At the r2SCAN meta-GGA level, Ba4Zr3PbO12 in #229 shows a lowest optical phonon at the zone centre (negative if imaginary) of 51.64 cm⁻¹, a mean electronic relative permittivity of 4.588, a long-wavelength refractive index (mean over directions) of 2.142 and a birefringence (extraordinary less ordinary index) of 0.000.
At the HSE06 hybrid DFT level, Cd5ZnSSe5 in #146 (-1% biaxial strain in the (0001) plane) (remark: without LO-TO splitting) shows a highest zone-center phonon of 273 cm-1.